| formula | space group | case | theory | remark | result |
|---|---|---|---|---|---|
| wurtzite cadmium(II) selenide | P63mc | P-on-Se substitution, at the chemical-potential limit giving the lowest formation energy, Δμ(P) = -0.24 eV, Δμ(Se) = -1.41 eV (elemental references) | r²SCAN+rVV10 with HSE06 band edges | not checked against measurements | formation energy with Fermi level at valence band top (charge +3) 1.23 eV; formation energy with Fermi level at valence band top (charge +1) 1.29 eV; formation energy with Fermi level at valence band top (charge 0) 1.23 eV; formation energy with Fermi level at valence band top (charge -1) 1.78 eV; formation energy with Fermi level in mid gap 0.99 eV |
| the gas-phase dissociation HfI(NMe2)2 → HfI(NMe2) + NMe2 | - | - | ωB97M-V//ωB97X-D3(BJ) | not checked against measurements | bond dissociation energy at 0 K 3.90 eV |